Calculated properties

- m-hafnium(IV) oxide, (Nb_Hf–N_O) defect complex, q = -1, S = 1/2, 4-fold coordinated O site with a mean Hf–O distance of 2.20 Å, approximate C1 symmetry: DD-PBE0 on HSE06 geometries net spin on all the Hf atoms 0.05 electrons, net spin on all the N atoms 0.02 electrons, net spin on all the Nb atoms 0.75 electrons, net spin on all the O atoms 0.18 electrons